crystal, space group, functional, remark, formation energy [eV/atom]
Sr2HfSbO6, "P21/c, No. 14", DFT (r2SCAN), -, -2.92
InTe2, C2/m, DFT-PBEsol, -, -0.17
NaAgTe, "Cmme, No. 67", DFT (LDA), doubtful: it includes the strain energy of another functional's geometry, -0.35
FeGaO3, "P63/mmc, No. 194", SCAN+rVV10, doubtful: it includes the strain energy of another functional's geometry, -1.84
Mg2AlNbO6, "Fm-3m, No. 225", SevenNet-l3i5 (machine-learned potential), -, -2.33
NbVBr6, "P-31m, No. 162", MS0, doubtful: it includes the strain energy of another functional's geometry, -1.15
CoPt2Zn, "P4mm, No. 99", DFT (LDA), -, -0.17
B4N3As, "Amm2, No. 38", PET-OMAD-S (machine-learned potential), -, -0.41